DFT results

At the DFT-LDA level, VNb2Ti2N5 [R3m] ((0001) plane strained biaxially by +1.5%) shows an average DOS within approximately ±0.2 eV of the Fermi level of 0.498 states/eV per atom, a strain energy E_s of 6.771 meV/atom and a mean in-plane normal stress in the tension-positive convention of 7.499 GPa.
According to DFT (PBEsol), NiPtCoFe [Pmmm] ([010] axis strained uniaxially by -1%) (remark: doubtful: the k-mesh, or the interpolation on it, may be too coarse) has an average DOS within approximately ±0.2 eV of the Fermi level of 0.732 states/eV per atom, an avg. Fermi velocity v_F of 3.646 10⁵ m/s and a spin polarization near the Fermi level of -38.94 %.